Computed values

At the TPSS level, Mo3WS12 (molybdenum tungsten sulfide) (P4) (remark: doubtful: it includes the strain energy of another functional's geometry) shows a mixing energy relative to WS3 and MoS3 in the P4/ncc structure of -0.022 meV/atom.